compound, symmetry, theory, remark, enthalpy of formation [eV/atom]
Nd₂MnReGa₂, P4̄m2, r2SCAN, doubtful: it includes the strain energy of another functional's geometry, -0.17
VNi₇, P6̄m2, rVV10, doubtful: it includes the strain energy of another functional's geometry, -0.07